Relaxed structures from a DFT study of the step F* + H* → HF (earlier: HF dissociates at a bond to H) on bare Rh(111)

They can include metastable forms, forms that only their symmetry keeps from distorting, and reference structures, such as a clean host or a free molecule. Many lattices were held, and may come from another functional. Learned potentials proposed many of the starting structures, and made any amorphous part.

A slab (1 F, 1 H and 64 Rh atoms), relaxed in r2SCAN+rVV10 with the first 32 atoms held:
66
Lattice="10.7142 0 0 -5.3571 9.2788 0 0 0 18" pbc="T T F"
Rh 0 1.546 4.75
Rh 2.679 1.546 4.75
Rh 5.357 1.546 4.75
Rh 8.036 1.546 4.75
Rh -1.339 3.866 4.75
Rh 1.339 3.866 4.75
Rh 4.018 3.866 4.75
Rh 6.696 3.866 4.75
Rh -2.679 6.186 4.75
Rh 0 6.186 4.75
Rh 2.679 6.186 4.75
Rh 5.357 6.186 4.75
Rh -4.018 8.506 4.75
Rh -1.339 8.506 4.75
Rh 1.339 8.506 4.75
Rh 4.018 8.506 4.75
Rh 1.339 0.773 6.937
Rh 4.018 0.773 6.937
Rh 6.696 0.773 6.937
Rh 9.375 0.773 6.937
Rh 0 3.093 6.937
Rh 2.679 3.093 6.937
Rh 5.357 3.093 6.937
Rh 8.036 3.093 6.937
Rh -1.339 5.413 6.937
Rh 1.339 5.413 6.937
Rh 4.018 5.413 6.937
Rh 6.696 5.413 6.937
Rh -2.679 7.732 6.937
Rh 0 7.732 6.937
Rh 2.679 7.732 6.937
Rh 5.357 7.732 6.937
Rh 2.675 0.003 9.091
Rh 5.355 0.007 9.091
Rh 8.028 0.004 9.094
Rh 10.709 0.003 9.083
Rh 1.339 2.348 9.131
Rh 4.017 2.325 9.1
Rh 6.691 2.323 9.099
Rh 9.368 2.324 9.094
Rh -0.005 4.643 9.085
Rh 2.676 4.641 9.08
Rh 5.352 4.637 9.101
Rh 8.028 4.637 9.091
Rh -1.318 6.947 9.13
Rh 3.993 6.946 9.131
Rh 1.334 6.962 9.085
Rh 6.692 6.96 9.091
Rh -0.008 1.54 11.25
Rh -1.371 3.855 11.246
Rh -4.026 8.51 11.248
Rh 1.333 8.539 11.246
Rh 2.664 1.531 11.257
Rh 5.351 1.52 11.282
Rh 8.044 1.542 11.257
Rh 1.329 3.832 11.266
Rh 4.005 3.874 11.276
Rh 6.716 3.885 11.282
Rh -2.697 6.194 11.252
Rh -0.042 6.21 11.273
Rh 2.703 6.212 11.267
Rh 5.364 6.206 11.258
Rh -1.356 8.517 11.252
Rh 4.02 8.516 11.25
H 5.347 3.098 12.247
F 1.311 5.433 12.829

A slab (1 F, 1 H and 64 Rh atoms), relaxed in rev-vdW-DF2 with the first 32 atoms held:
66
Lattice="10.7142 0 0 -5.3571 9.2788 0 0 0 18" pbc="T T F"
Rh 0 1.546 4.75
Rh 2.679 1.546 4.75
Rh 5.357 1.546 4.75
Rh 8.036 1.546 4.75
Rh -1.339 3.866 4.75
Rh 1.339 3.866 4.75
Rh 4.018 3.866 4.75
Rh 6.696 3.866 4.75
Rh -2.679 6.186 4.75
Rh 0 6.186 4.75
Rh 2.679 6.186 4.75
Rh 5.357 6.186 4.75
Rh -4.018 8.506 4.75
Rh -1.339 8.506 4.75
Rh 1.339 8.506 4.75
Rh 4.018 8.506 4.75
Rh 1.339 0.773 6.937
Rh 4.018 0.773 6.937
Rh 6.696 0.773 6.937
Rh 9.375 0.773 6.937
Rh 0 3.093 6.937
Rh 2.679 3.093 6.937
Rh 5.357 3.093 6.937
Rh 8.036 3.093 6.937
Rh -1.339 5.413 6.937
Rh 1.339 5.413 6.937
Rh 4.018 5.413 6.937
Rh 6.696 5.413 6.937
Rh -2.679 7.732 6.937
Rh 0 7.732 6.937
Rh 2.679 7.732 6.937
Rh 5.357 7.732 6.937
Rh 2.674 0.004 9.101
Rh 5.353 0.007 9.102
Rh 8.027 0.005 9.104
Rh 10.708 0.003 9.096
Rh 1.337 2.344 9.138
Rh 4.015 2.325 9.112
Rh 6.69 2.324 9.111
Rh 9.367 2.324 9.104
Rh -0.005 4.643 9.099
Rh 2.675 4.641 9.097
Rh 5.351 4.639 9.112
Rh 8.027 4.639 9.102
Rh -1.322 6.949 9.137
Rh 3.995 6.949 9.139
Rh 1.334 6.962 9.099
Rh 6.691 6.961 9.101
Rh -0.009 1.541 11.268
Rh 2.663 1.533 11.277
Rh 5.35 1.522 11.298
Rh 8.042 1.543 11.275
Rh 1.328 3.837 11.286
Rh -1.369 3.857 11.265
Rh 4.003 3.875 11.292
Rh 6.714 3.884 11.298
Rh -2.696 6.193 11.27
Rh -0.039 6.208 11.289
Rh 2.698 6.211 11.286
Rh 5.361 6.205 11.277
Rh -4.025 8.51 11.266
Rh -1.355 8.518 11.27
Rh 1.333 8.536 11.265
Rh 4.018 8.516 11.269
H 5.348 3.097 12.289
F 1.311 5.429 12.879

A slab (1 F, 1 H and 64 Rh atoms), relaxed in PBEsol with the first 32 atoms held:
66
Lattice="10.7142 0 0 -5.3571 9.2788 0 0 0 18" pbc="T T F"
Rh 0 1.546 4.75
Rh 2.679 1.546 4.75
Rh 5.357 1.546 4.75
Rh 8.036 1.546 4.75
Rh -1.339 3.866 4.75
Rh 1.339 3.866 4.75
Rh 4.018 3.866 4.75
Rh 6.696 3.866 4.75
Rh -2.679 6.186 4.75
Rh 0 6.186 4.75
Rh 2.679 6.186 4.75
Rh 5.357 6.186 4.75
Rh -4.018 8.506 4.75
Rh -1.339 8.506 4.75
Rh 1.339 8.506 4.75
Rh 4.018 8.506 4.75
Rh 1.339 0.773 6.937
Rh 4.018 0.773 6.937
Rh 6.696 0.773 6.937
Rh 9.375 0.773 6.937
Rh 0 3.093 6.937
Rh 2.679 3.093 6.937
Rh 5.357 3.093 6.937
Rh 8.036 3.093 6.937
Rh -1.339 5.413 6.937
Rh 1.339 5.413 6.937
Rh 4.018 5.413 6.937
Rh 6.696 5.413 6.937
Rh -2.679 7.732 6.937
Rh 0 7.732 6.937
Rh 2.679 7.732 6.937
Rh 5.357 7.732 6.937
Rh 2.674 0.004 9.072
Rh 5.353 0.007 9.071
Rh 8.028 0.005 9.074
Rh 10.709 0.003 9.068
Rh 1.336 2.346 9.106
Rh 4.015 2.326 9.081
Rh 6.69 2.323 9.08
Rh 9.367 2.324 9.074
Rh -0.006 4.643 9.07
Rh 2.675 4.642 9.066
Rh 5.35 4.639 9.081
Rh 8.027 4.64 9.071
Rh -1.32 6.948 9.105
Rh 3.993 6.948 9.107
Rh 1.333 6.963 9.07
Rh 6.691 6.961 9.072
Rh -0.01 1.541 11.21
Rh 2.662 1.532 11.215
Rh 5.35 1.524 11.237
Rh 8.044 1.542 11.216
Rh 1.328 3.839 11.225
Rh -1.372 3.856 11.205
Rh 4.006 3.873 11.231
Rh 6.712 3.884 11.237
Rh -2.698 6.194 11.21
Rh -0.039 6.208 11.229
Rh 2.696 6.209 11.225
Rh 5.361 6.207 11.215
Rh -4.025 8.51 11.209
Rh -1.356 8.518 11.21
Rh 1.332 8.539 11.205
Rh 4.018 8.517 11.21
H 5.349 3.097 12.205
F 1.315 5.427 12.786
